Q: What does r2SCAN give for Sr2Ca2Mg2P2BiSb (Cm, No. 8)?
A: The direction-averaged hole mass mh (harmonic mean) is 0.411 m_e and the ΔH_mix relative to SrCaMgPSb (Cmc21) and SrCaMgPBi (Cmc21) is 0.634 meV/atom.

Q: What does r2SCAN+D3(BJ) give for an isolated sheet of HfZrTiTe6 (Cm, No. 8) (1L nanosheet)?
A: The cleavage energy Ecl is 0.38 J/m^2.

Task: estimate the HISS result for PuRh3 (Pm-3m).
Answer: D(E) averaged from about 0.4 eV below to about 0.4 eV above EF 1.519 states/eV per atom

Q: What does HSEsol give for an isolated sheet of CaSb2F12 (C2, No. 5) (2-layer-thick film)?
A: The electron affinity is 5.20 eV.

Q: What does r2SCAN+D3(BJ) give for the point defect V_Ru (q = 0) (12-fold site) in Zr4Ru7Si6 (Im-3m, No. 229) (34-atom supercell, referenced to the pure elements)?
A: The formation energy E_f is 2.12 eV.

Q: What does TM give for MgPt7 (Fm-3m)?
A: The D(E) averaged from about 0.4 eV below to about 0.4 eV above EF is 1.022 states/eV per atom.

Q: What does PBEsol give for the point defect In_Mg in MgZr3Ti2 (P4/mmm, No. 123) (1 out of 4)?
A: The energy of substitution is -0.81 eV.

Task: estimate the HSE06 result for the point defect V_Li (q = 0) (next to 4 Ga and 4 Li) in Li2RhGa (F-43m, No. 216) (supercell size: 32 atoms).
Answer: D(E) averaged from about 0.4 eV below to about 0.4 eV above EF 0.264 states/eV per atom

Task: estimate the LDA result for the (11-20) surface of HgSnS (P3m1) (7.9 Å film).
Answer: calculated energy band gap 1.18 eV

Q: What does vdW-DF3-opt2 give for the point defect C_B (q = 0) in CaPt2B2C (I4/mmm, No. 139) (30-atom supercell, referenced to the pure elements) (remark: doubtful: it includes the strain energy of another functional's geometry)?
A: The formation energy E_f is 2.04 eV.

Task: estimate the rVV10 result for an isolated sheet of Zr2SSeTe2 (Pm, No. 6) (4-layer-thick film).
Answer: D(E) averaged from about 0.2 eV below to about 0.2 eV above EF 0.208 states/eV per atom

Task: estimate the LDA result for a (11-20) slab of Ti4SiC2S (P-6m2, No. 187) (t_film = 7.7 Å).
Answer: D(E) averaged from about 0.2 eV below to about 0.2 eV above EF 0.550 states/eV per atom

Q: What does MS0 give for the point defect P_Se (site 3 of 4) in Cd2HgSe2Te (Cm, No. 8) (1 out of 12)?
A: The calculated maximum bandgap in the neighbourhood of the Fermi energy is 0.222 eV and the calculated highest occupied to lowest unoccupied eigenvalue gap is 0.000 eV.

Task: estimate the BEEF-vdW result for the (101) surface of TiPd3Zn2 (P4/mmm) (11.0 Å film).
Answer: total magnetic moment per atom 0.13 Bohr magnetons per atom

Task: estimate the LDA result for the point defect Se_S in SnS (P2_1/m, No. 11) (1 out of 16) (remark: doubtful: it includes the strain energy of another functional's geometry).
Answer: energy of substitution 0.36 eV

Q: What does PBEsol give for Si substituting for Cu in stannite Cu2HgGeS4 (I-42m) (1 in 8)?
A: The unit cell dimension a is 5.431 angstrom, the cell length c is 10.77 angstrom, the mean dopant–neighbour distance over the 4 closest atoms is 2.409 angstrom and the relative change in mean atomic volume is 1.817 %.

Q: What does PBEsol give for Zr4CoGa (P4/mcc, No. 124) (remark: without LO-TO splitting)?
A: The top zone-centre optical mode is 227 1/cm.

Task: estimate the r2SCAN+D3(BJ) result for LaCuPdSb2 (P4/nmm, No. 129).
Answer: D(E) averaged from about 0.4 eV below to about 0.4 eV above EF 0.394 states/eV per atom

Task: estimate the PBEsol result for the point defect Pt_Ta (q = 0) in TaPt (P4/nmm, No. 129) (supercell size: 32 atoms).
Answer: D(E) averaged from about 0.4 eV below to about 0.4 eV above EF 0.600 states/eV per atom

Q: What does TASK give for an isolated sheet of MnSnSe4 (P2/m, No. 10) (1L nanosheet)?
A: The ionisation energy is 5.88 eV.

Q: What does PBEsol give for the (001) surface of LiScSi2O6 (C2/c) (7.5 Å film)?
A: The electron affinity is 3.63 eV.

Q: What does r2SCAN+SOC give for the point defect v_C (q = 0) (next to 1 Nb, 3 Ta and 2 V) in VTa2NbC4 (I-4m2, No. 119) (supercell size: 32 atoms)?
A: The D(E) averaged from about 0.4 eV below to about 0.4 eV above EF is 0.425 states/eV per atom.

Task: estimate the LDA result for a (100) slab of MnCo (Pmma, No. 51) (t_film = 5.8 Å) (remark: doubtful).
Answer: E_vac − EF 5.53 eV

Task: estimate the GW (G0W0 from HSE06) result for Al substituting for As (3-fold site) in alpha-As2Te3 (C2/m) (1 in 12) (remark: doubtful: the step to a band edge, which was taken from another method's bands, may not hold here).
Answer: calculated maximum bandgap in the neighbourhood of the Fermi energy 0.899 eV and calculated highest occupied to lowest unoccupied eigenvalue gap 0.899 eV
Measurements on undoped As2Te3 (monoclinic, C2/m) find a band gap of 1.0 eV (0 K).

Task: estimate the PBEsol result for the point defect Pt_Ti (q = 0) (13-fold site) in Ti3Pt4Si4 (C2/m, No. 12) (supercell size: 33 atoms).
Answer: D(E) averaged from about 0.4 eV below to about 0.4 eV above EF 0.565 states/eV per atom

Q: What does r2SCAN+rVV10 give for the point defect Ni_Rh (next to 8 Rh and 4 V) in VRh6Ga (P4/mmm, No. 123) (1 out of 24)?
A: The energy of substitution is 0.14 eV.

Task: estimate the PBEsol result for the point defect Pb_Ga (5-fold site) in EuCuGa3 (I4mm, No. 107) (1 out of 15) (remark: not the ground state).
Answer: D(E) averaged from about 0.4 eV below to about 0.4 eV above EF 1.512 states/eV per atom, spin polarization around the Fermi energy 77.56 %, total spin magnetic moment of the cell 34.2 Bohr magnetons and maximum local spin moment 6.723 Bohr magnetons

Q: What does LDA give for the point defect V_Ge (q = 0) (site 7 of 11) in SnGe11Si4 (P1, No. 1) (32-atom supercell, referenced to the pure elements) (remark: doubtful: it includes the strain energy of another functional's geometry)?
A: The formation energy E_f is 2.65 eV.

Task: estimate the HISS result for a (11-20) slab of RuRhCoAl (P3m1, No. 156) (t_film = 8.2 Å) (remark: doubtful: it includes the strain energy of another functional's geometry).
Answer: surface energy σ 2.06 J/m^2

Q: What does r2SCAN+rVV10 give for a (100) slab of Mg2HgZn2Te5 (Imm2, No. 44) (t_film = 8.9 Å)?
A: The ionisation energy is 5.61 eV.

Task: estimate the PBEsol result for Hf3Zr3PdSb2 (P31m, No. 157).
Answer: D(E) averaged from about 0.4 eV below to about 0.4 eV above EF 0.667 states/eV per atom

Q: What does PBEsol give for Cd5SeTe4 (Imm2, No. 44)?
A: The mean atomic volume is 32.9 Å³ per atom.